At the r2SCAN+U level, GdMo<sub>16</sub>O<sub>44</sub> (P1, #1) shows a band gap pressure coefficient of -6.4 meV/GPa, a calculated ∂E<sub>g</sub>/∂(ln V) of 0.21 eV, a calculated logarithmic volume derivative of the minimum direct bandgap of 0.48 eV, a d ln μ/d ln V of the magnetic moment μ of 0.15 and an inverse volume compressibility of 33.5 GPa.

According to DFT (r2SCAN), Ho<sub>3</sub>(SeO<sub>3</sub>)<sub>4</sub>F (P6<sub>3</sub>mc, #186) (remark: 4f levels left out) has a band gap pressure coefficient of -39.4 meV/GPa, a calculated ∂E<sub>g</sub>/∂(ln V) of 2.31 eV, a calculated logarithmic volume derivative of the minimum direct bandgap of 2.27 eV and an inverse volume compressibility of 58.6 GPa.

According to DFT (r2SCAN), AlNbO<sub>4</sub> (P2/c, #13) has a band gap pressure coefficient of 10.0 meV/GPa, a calculated ∂E<sub>g</sub>/∂(ln V) of -2.10 eV and an inverse volume compressibility of 211 GPa.

According to r2SCAN+U, CoSn<sub>3</sub>(PO<sub>4</sub>)<sub>4</sub> (Pm, #6) has a band gap pressure coefficient of -40.9 meV/GPa, a calculated ∂E<sub>g</sub>/∂(ln V) of 1.42 eV, a calculated logarithmic volume derivative of the minimum direct bandgap of 1.58 eV, a d ln μ/d ln V of the magnetic moment μ of 0.00 and an inverse volume compressibility of 34.7 GPa.

At the r2SCAN+rVV10 level, ordered SrTe<sub>0.5</sub>S<sub>0.5</sub> (R-3m, #166) shows a band gap pressure coefficient of -63.3 meV/GPa, a calculated ∂E<sub>g</sub>/∂(ln V) of 2.79 eV, a calculated logarithmic volume derivative of the minimum direct bandgap of 2.03 eV and an inverse volume compressibility of 44.0 GPa.

At the r2SCAN+rVV10 level, RbK2TlBr4 (P2/m) shows a band gap pressure coefficient of -23.4 meV/GPa, a calculated ∂E<sub>g</sub>/∂(ln V) of 0.42 eV, a calculated logarithmic volume derivative of the minimum direct bandgap of 0.33 eV and an inverse volume compressibility of 18.2 GPa.

At the DFT (r2SCAN) level, Na6HF5 (C2/m) shows a band gap pressure coefficient of 116 meV/GPa, a calculated ∂E<sub>g</sub>/∂(ln V) of -5.53 eV, a calculated logarithmic volume derivative of the minimum direct bandgap of -5.56 eV and an inverse volume compressibility of 47.8 GPa.

According to r2SCAN+rVV10, Tb<sub>6</sub>RhBr<sub>10</sub> (P-1, #2) (remark: 4f levels left out; 4f moments left out) has a band gap pressure coefficient of -52.4 meV/GPa, a calculated ∂E<sub>g</sub>/∂(ln V) of 1.13 eV, a calculated logarithmic volume derivative of the minimum direct bandgap of 0.96 eV, a d ln μ/d ln V of the magnetic moment μ of 0.27 and an inverse volume compressibility of 21.6 GPa.

At the DFT (r2SCAN) level, HoBi2O4Cl (P4/mmm) (remark: 4f levels left out) shows a band gap pressure coefficient of -19.9 meV/GPa, a calculated ∂E<sub>g</sub>/∂(ln V) of 1.41 eV, a calculated logarithmic volume derivative of the minimum direct bandgap of 2.20 eV and an inverse volume compressibility of 70.7 GPa.

At the DFT (r2SCAN) level, Ba<sub>2</sub>CaMoO<sub>6</sub> (C2/m, #12) shows a band gap pressure coefficient of 12.3 meV/GPa, a calculated ∂E<sub>g</sub>/∂(ln V) of -1.51 eV, a calculated logarithmic volume derivative of the minimum direct bandgap of -1.61 eV and an inverse volume compressibility of 122 GPa.

According to r2SCAN+U, GeV<sub>3</sub>O<sub>9</sub> (Cc, #9) has a band gap pressure coefficient of -46.8 meV/GPa, a calculated ∂E<sub>g</sub>/∂(ln V) of 2.29 eV, a calculated logarithmic volume derivative of the minimum direct bandgap of 1.80 eV, a d ln μ/d ln V of the magnetic moment μ of -0.07 and an inverse volume compressibility of 49.0 GPa.

According to r2SCAN+rVV10, C<sub>10</sub>H<sub>4</sub>Cl<sub>2</sub>N<sub>2</sub>S (P-1, #2) has a band gap pressure coefficient of -153 meV/GPa, a calculated ∂E<sub>g</sub>/∂(ln V) of 1.83 eV, a calculated logarithmic volume derivative of the minimum direct bandgap of 1.83 eV and an inverse volume compressibility of 11.9 GPa.